Compound  Space group  Case  Method  Remark  Result
Si-doped rutile TiO2 (1 Si replacing Ti in 8 formula units)  -  single-domain (110) film, 0% epitaxial strain, C2/m phase, parent rutile axes a ≤ b, T = 0 K, fixed strain  DFT-LDA  the same calculation in r2SCAN+rVV10 missed its lab check; for one orientation of the dopants; undoped rutile TiO2 comes out much too soft  mean static relative permittivity 94.6; static out-of-plane permittivity 77.6; static relative permittivity along the a axis 80.6; static permittivity in the b direction 80.6; c-axis static dielectric constant 123
the reaction MoO2* → MoO* + O* on Mo(110) precovered with 10.7 O per nm²  -  1.12 nm² cell  rev-vdW-DF2  this method missed its lab check on clean surfaces' barriers; the layer rearranges into a higher form than its reference, and a lower one may exist; an adsorbed state may be short-lived; the layer has a lower arrangement that the search missed; the barrier may be too high, as the path starts above the reactants' lowest state; the saddle has no imaginary mode on a rigid slab; the barrier may be too low, as DFT didn't follow the whole path  Ea of the reverse step, with the products adsorbed apart as the reference 1.54 eV
HCN* on Ru(10-11)  -  -  rev-vdW-DF2  this method missed its lab check  Ead (negative = bound) -2.44 eV; ΔEf (vs. CH4(g), NH3(g), H2(g)) 0.77 eV
ZnGaInO4  P2/m, No. 10  Si_Ga–V_O, Ga and Zn ordered in rows, charge +1, C1 but nearly Cs symmetry, atom: the defect's Si, with 4 O as neighbours  r2SCAN meta-GGA  -  largest principal self-force constant with all other atoms frozen 44.1 eV/Å²; middle eigenvalue of the on-site force-constant matrix with all other atoms held fixed 41.3 eV/Å²; on-site force constant along the softest direction (all other atoms fixed) 39.0 eV/Å²
amorphous Ga2O3  -  Ga atom (with a share of the trapped electrons; neighbours O at 1.87 and 1.91 Å; H at 1.66 Å; nearest metal Ga at 2.41 Å; 1.66 Å from the defect) at an O vacancy holding one H (charge -1; as H on metal; the missing O was bonded to 4 Ga; nearest metals Ga at 1.9 Å, Ga at 2.1 Å, Ga at 2.2 Å, Ga at 2.3 Å and Ga at 3.2 Å)  r2SCAN meta-GGA  such values missed their lab check; a learned potential made the glass; metals trap two of the electrons, and in HSE06 such forms are almost never as stable as charge +1  ⁷¹Ga C_Q -20.6 MHz; quadrupole asymmetry parameter η 0.84
Si–H bond rupture in aqueous medium with F⁻ as the etching species (SiGe represented by the cluster SiH(GeH3)2–H)  -  explicit solvation by 3 further H2O, 1 mol dm⁻³ etchant, by an associative mechanism  ωB97M-V/C-PCM//B3LYP-D4  this method missed its lab check; the change with temperature is unreliable  per-bond log10 TST rate (rate in s⁻¹) for 1 M etchant at T = 80 °C -6.4
a-Al2O3 slab with 7.2 surface OH per nm²  -  reaction C5H9O2* + H2 → tBuCOOH + H* at a full inhibitor layer of pivalic acid (bound by tBuCOOH + OH* → C5H9O2* + H2O; 3.6 per nm²), in-plane cell area 1.11 nm²  ωB97M-V//r2SCAN+rVV10  r2SCAN+rVV10 missed its lab check on layers' densities and losses; one patch of a glass that a learned potential made; the slab has a lower form  energy of the adsorbed products relative to the separated reactants 0.71 eV; reaction energy from the separated reactants to the separated products 2.17 eV; energy cost of desorbing the volatile by-product 1.46 eV
N(CH3)3 adsorbed on Rh(111) with a precoverage of 9.9 AlCl nm⁻²  -  slab cell with a surface area of 1.01 nm²  RPBE//rev-vdW-DF2  the same calculation in rev-vdW-DF2 missed its lab check on clean surfaces; it binds differently on the clean surface  change in E_ads with respect to the pristine surface (positive = less strongly bound) 0.27 eV
isolated system of one neutral potassium atom and one neutral krypton atom  -  lowest-lying state found, central collision (b = 0), energy in the centre-of-mass frame  scalar-relativistic PBE0  not checked against measurements  apsis of the collision at 1 eV 2.516 Å; apsis of the collision at 3 eV 2.187 Å; apsis of the collision at 10 eV 1.819 Å; apsis of the collision at 30 eV 1.468 Å; apsis of the collision at 100 eV 1.089 Å; apsis of the collision at 300 eV 0.804 Å
isolated system of one neutral molybdenum atom and one neutral hafnium atom  -  lowest-lying state found, central collision (b = 0), energy in the centre-of-mass frame  scalar-relativistic ωB97M-V  not checked against measurements  apsis of the collision at 300 eV 0.930 Å; apsis of the collision at 1000 eV 0.702 Å; apsis of the collision at 3000 eV 0.519 Å
H-covered 4H-SiC(000-1)  -  reaction SiH2(g) + H* → SiH3* (insertion in a surface bond) at a surface C atom, 0.98 nm² cell  ωB97M-V//r2SCAN+rVV10  not checked against measurements; a structure isn't fully relaxed  apparent activation energy (TS relative to the separated reactants) 0.33 eV
isolated system of one neutral cesium atom and one neutral lanthanum atom  -  different orbitals for different spins, lowest state found  scalar-relativistic Hartree-Fock  unlike r2SCAN's  N↑ − N↓ at 0.35 Å separation 2; N↑ − N↓ at 0.7 Å separation 2; N↑ − N↓ at 0.8 Å separation 6; N↑ − N↓ at 0.9 Å separation 0.00; N↑ − N↓ at 1 Å separation 0.00; N↑ − N↓ at 1.4 Å separation 6
NaCl-type GaN with Si on 12.5% of cation sites, compensated by 4.17% cation-site vacancies  -  zero stress, one Ga40Si6N48 special quasirandom structure (SQS)  DFT (PBEsol)  not checked against measurements  lattice parameter a 4.189 Å
hexagonal GaN  -  B_Ga–H_i, charge +1, Cs symmetry, local vibrational mode: the 13th highest of 13, in a phonon gap  r2SCAN meta-GGA  its lab check passed, but had no case like this  harm. freq. 388 1/cm; harmonic LVM frequency for ¹⁰B instead of ¹¹B at the defect B site 392 1/cm; harmonic LVM frequency for ¹⁵N instead of ¹⁴N at one nitrogen located 1.52 Å from the defect boron 384 1/cm
reaction Ni(dmap)2(g) + SiHCl3(g) + H2(g) → NiSi(s) + CH3N(CH3)CH2C(CH3)O(g) + CH3CHCH2(g) + CH3NCH2(g) + 3 HCl(g) + H2O(g)  -  dmap: 1-dimethylamino-2-propoxide  rev-vdW-DF2  this method missed its lab check, putting depositions too far uphill  reaction energy from total electronic energies 2.75 eV; Gibbs free energy change at 200 °C for gaseous reactants and products each at 1 bar -1.07 eV; Gibbs free energy change at 300 °C for gaseous reactants and products each at 1 bar -1.79 eV; Gibbs free energy change at 400 °C for gaseous reactants and products each at 1 bar -2.52 eV
oxidation of the Si-Si bond in the silicon cluster model Si(SiH3)2(OH)-SiH3 by H2O2 in aqueous solution  -  1 further explicit water, etchant at 1 mol/L, multistep oxidation  ωB97M-V/C-PCM//B3LYP-D4  this method missed its lab check  Gibbs free energy barrier at 25 °C (largest rise from the reactants or any preceding minimum) 126.2 kJ mol⁻¹; per-bond log10 TST rate (rate in s⁻¹) for 1 M etchant at T = 25 °C -9.3
initially bare bixbyite In2O3(111), after adsorbing 3.4 HBr per nm²  -  removal of one surface atom as InBr3(g), 1.78 nm² cell  rev-vdW-DF2//r2SCAN+rVV10  not checked against measurements; an upper bound  lowest-energy removal cost among the sites examined, any ligands taken off the surface 4.71 eV
CH3C(CH3)N* on W(110)  -  -  optB88-vdW//rev-vdW-DF2  the same calculation in rev-vdW-DF2 missed its lab check  ΔEf (vs. CH4(g), NH3(g), H2(g)) 0.52 eV
w-AlN  -  point defect B_N, 1E20 defects/cm3 of charge +4, B shifted off its lattice site (interstitial-like, adjacent vacancy), no phonon scattering by carriers, direction-averaged  PBEsol (partly with r2SCAN force constants) + T-matrix and Boltzmann transport  the same calculation in r2SCAN missed its lab check on dopants that give free carriers; the defect's scattering is probably a little low  lattice thermal conductivity at 300 K with defect scattering from force-constant changes only 98.2 W/mK
amorphous In-Ga-Zn oxide (In:Ga:Zn = 1:3:2)  -  O atom (bonded to 2 In, 1 Ga and 1 Zn; 2.58 Å from the defect) at an O vacancy (charge 0; the missing O was bonded to 3 In and 1 Ga; nearest metals Ga at 1.7 Å, In at 2.2 Å, In at 2.5 Å, In at 2.6 Å and Zn at 3.1 Å)  r2SCAN meta-GGA  such values missed their lab check; a learned potential made the glass  ¹⁷O quadrupolar coupling constant C_Q 3.51 MHz; quadrupole asymmetry parameter η 0.72
CH2 adsorbed on the N-terminated (10-11) surface of ε-TaN  -  -  rev-vdW-DF2  this method missed its lab check  energy of formation from CH4(g) and H2(g) 0.02 eV
calcium and germanium co-doped GaN, rocksalt phase, at 8.33% and 8.33% of the cation sites, respectively  -  zero stress, one Ga40Ca4Ge4N48 special quasirandom structure (SQS)  HSE06 on r2SCAN+rVV10 geometries  this method missed its lab check  theoretical bandgap energy (counting any defect levels) 2.24 eV
Au2InGa2  P63/mmc  (0001) top surface, current in that plane and perpendicular to [11-20], single crystal with fully diffuse surfaces  r2SCAN + a Boltzmann size-effect model  not checked against measurements; its bulk resistivity comes from a calculation that missed its lab check  ρ(295 K) of a square wire, w = h = 5 nm 29.1 μΩ cm; ρ(295 K) of a square wire, w = h = 10 nm 19.2 μΩ cm; ρ(295 K) of a square wire, w = h = 20 nm 14.2 μΩ cm
Ga(NEt2)3 adsorbed on bare Cu(111)  -  molecular adsorbate, areal density 0.67 nm⁻²  r2SCAN+rVV10  -  deformation energy of the substrate 0.33 eV; E(adsorbate in adsorbed geometry) − E(relaxed free adsorbate) 2.08 eV; adsorbate-slab interaction energy, excluding deformation energies -4.64 eV; adsorption energy contribution from nonlocal vdW correlation -1.27 eV
EtOH adsorbed on bare GaAs(110)  -  molecular adsorbate, areal density 0.74 nm⁻²  HSE06-D3//r2SCAN+rVV10  the same calculation in r2SCAN+rVV10 missed its lab check  energy of adsorption, negative when adsorption is favorable -1.08 eV
Ir deposition on an Ir(211) substrate by thermal ALD with sequential exposures to Ir(CH2CHCH2)3 and then NH3  -  doses: 10 Pa for 2 s then 100 Pa for 10 s, with 5 s purges  a mean-field microkinetic model on RPBE//rev-vdW-DF2 (worse than guessing on published processes)  this model missed its lab check; every site acts as a step edge in the model; the precursor already loosens a ligand as it lands; the model has no sink for the precursor's carbon, so any that stays limits growth; unlimited, CVD-like growth from an endless supply of gas, with solid C favoured  net Ir GPC at 300 °C 4.3 atoms/nm²; net Ir GPC at 400 °C 11 atoms/nm²
Sn_W with an adjacent Se vacancy in freestanding single-layer 2H-WSe2  -  -  HSE06 hybrid DFT  such values missed their lab check  (-/2-) level relative to the valence band maximum 1.95 eV; (-/2-) level's depth below the conduction band minimum 0.13 eV; ε(-1/-2) vs. vacuum -3.53 eV
extra Cu atom in borosilicate glass with four B to 15 Si  -  charge 0 e, most stable site in each amorphous cell, cell-averaged  r2SCAN meta-GGA  this method missed its lab check; the glass is a bond-switching model  shortest Cu–X distance (X = any atom) 2.15 Å
Si2N2O  Cmc21  O on N's site next to a vacancy of N, charge +1, spin 1/2, about C1 symmetry, nucleus: Si with 1 O at 1.63 Å and 1 N at 1.74 Å, 2.56 Å from the atom with the most spin  r2SCAN on HSE06 geometries  this charge is never the stable one  N↑ − N↓ in the atom's Voronoi cell 0.226 electrons
OCH2CF3⁻ loss from TaCl4(OCH2CF3)⁻ to form TaCl4 in the gas phase  -  -  ωB97M-V//ωB97X-D3(BJ)  not checked against measurements  ΔE_diss(0 K) 4.01 eV
B2 AlNi  Pm-3m, No. 221  -  r2SCAN + SOC  not checked against measurements  ρ₀λ product (constant mean free path approximation) 7.28 ×10⁻¹⁶ Ω m²
free-standing (010) slab of polar orthorhombic (Pca21) HfO2 with 4 cation layers  -  c as the polar axis, unpassivated  HSE06 on r2SCAN+rVV10 geometries  not checked against measurements; it may have no barrier to the lower form; only metastable; the k-mesh can miss a band edge  depth of the bulk conduction band minimum below the mean vacuum level of the two faces 2.42 eV